Q: What does SevenNet-l3i5 (machine-learned potential) give for ordered CdTe0.5Se0.25S0.25 (space group P-42m, no. 111)?
A: The shear modulus (Hill average) is 12.76 GPa, the Young's modulus (Hill average) is 34.57 GPa, the highest zone-centre vibration of the computed cell is 227.9 cm⁻¹, the energy of mixing from Cd4Se3S and Cd4Te3S in the P-43m structure is 7.176 meV/atom, the Poisson's ratio (Hill average) is 0.354 and the longitudinal speed of sound in a polycrystal is 3.269 km/s.

Task: estimate the DFT (PBEsol) result for ordered Sn1.5Ge1.5N4 (space group Pm, no. 6).
Answer: shear modulus (Hill average) 47.69 GPa, Young's modulus (Hill average) 126.3 GPa and highest zone-centre vibration of the computed cell 854.0 cm⁻¹

Q: What does PET-OMat-S+D3(BJ) (machine-learned potential) give for Li3PSeS3 (space group Cm)?
A: The shear modulus (Hill average) is 13.01 GPa, the Young's modulus (Hill average) is 34.93 GPa, the highest zone-centre vibration of the computed cell is 528.8 cm⁻¹ and the energy of mixing from Li3PS4 and Li3PSe4 in the I-42m structure is 2.138 meV/atom.

Q: What does PET-OMAD-S (machine-learned potential) give for ordered In0.5Ga0.5As0.75Sb0.25 (space group Amm2, no. 38)?
A: The shear modulus (Hill average) is 26.97 GPa, the Young's modulus (Hill average) is 69.21 GPa, the Poisson's ratio (Hill average) is 0.283 and the Vickers hardness (empirical estimate) is 4.073 GPa.